crystal & space group & system & theory & remark & axial ⁹¹Zr hyperfine coupling b (A∥ = a + 2b) [MHz] \\
\hline
ordered Hf0.5Zr0.5O2 & Pc, monoclinic & silicon-vacancy pair (Si(Hf)–Va(O)), polar orthorhombic phase, Hf and Zr in alternate (001) planes, charge +1, spin 1/2, on the O site with 2 Hf and 2 Zr at a mean 2.19 Å, about C1 symmetry, nucleus: Zr with 6 O at 2.04 to 2.26 Å, 3.49 Å from the atom with the most spin & HSE06 & hardly checked against measurements for such a metal; this charge is never the stable one; the orbital term is left out, and may be large; the isotropic part lacks core polarization & -13.2 \\